[GGA-PBE] LiAuS in Fddd, neutral S vacancy, 24-atom cell, from the pure elements: ΔEf = 2.0 eV
[LAK] AlCu2Ag2 in I4mm, V_{Cu}[0] (8-fold site), 25-atom cell, from the pure elements (remark: doubtful: it includes the strain energy of another functional's geometry): ΔEf = 0.1 eV